manganese molybdenum selenide MnMoSe4 (space group #187), at 300 K by r2SCAN+rVV10 => lattice thermal conductivity κL of an individual 100 nm crystallite along the a axis 18 W/(m·K), phonon thermal conductivity in the b direction inside one 100 nm grain 18 W/(m·K), c-axis κph within one 100 nm crystallite 0.72 W/(m·K)
MgBaTe2O7 (space group #40), at 600 K by r2SCAN => lattice thermal conductivity κL of an individual 100 nm crystallite along the a axis 2.9 W/(m·K), phonon thermal conductivity in the b direction inside one 100 nm grain 0.86 W/(m·K), c-axis κph within one 100 nm crystallite 2.0 W/(m·K)